- tantalum disulfide, 2D slab: optB88-vdW density of states within about 0.2 eV of the Fermi energy 0.801 states/eV per atom
- ordered In0.5Ga0.5O, 2D slab, 2L, θ = 180°, O atop In: PBE+D3(BJ) (remark: doubtful) density of states within about 0.2 eV of the Fermi energy 0.109 states/eV per atom
- silicon, 2D slab, parallel bilayer, Si-on-Si stacking: rev-vdW-DF2 density of states within about 0.2 eV of the Fermi energy 0.295 states/eV per atom, adhesion energy between the two layers 1.040 J/m²
- VTe2, sheet: DFT (LDA) density of states within about 0.2 eV of the Fermi energy 0.865 states/eV per atom, electron spin polarization in an energy window around EF -12.95 %, largest local spin magnetic moment μ_spin 0.250 Bohr magnetons
- zinc thioaluminate, 2D slab, 2L, θ = 180°, S atop Al: DFT (LDA) density of states within about 0.2 eV of the Fermi energy 0.112 states/eV per atom
- germanium diselenide, 2D slab, double layer, interlayer rotation 180°, Se over a subsurface Se site: DFT-PBE density of states within about 0.2 eV of the Fermi energy 0.260 states/eV per atom
- tantalum diselenide, 2D slab, two monolayers stacked with a 180° twist, selenium above selenium: DFT-PBEsol density of states within about 0.2 eV of the Fermi energy 0.793 states/eV per atom
- Ta2SiS2, sheet, two layers, turned 180°, S over S: PBE+D3(BJ) density of states within about 0.2 eV of the Fermi energy 0.346 states/eV per atom, adhesion energy between the two layers 0.383 J/m²